Al3GaP2As2 (Pm) by LAK (remark: doubtful: it includes the strain energy of another functional's geometry) -> mixing energy relative to Al2PAs and Ga2PAs in the Pmc21 structure 0.786 meV/atom